Computed values

Calculations on a neutral Al vacancy (site 5 of 6) in Ga2Al6N7P (P3m1) (48-atom cell, from the pure elements) with SG4 (remark: doubtful: it includes the strain energy of another functional's geometry) yield a ΔEf of 0.98 eV.
With SevenNet-0 (machine-learned potential), we obtain for neutral P on the Ga site (P_Ga) (site 3 of 3) in orthorhombic InGa5P6 (Pmm2) (24-atom cell, from the pure elements) a ΔEf of 1.32 eV.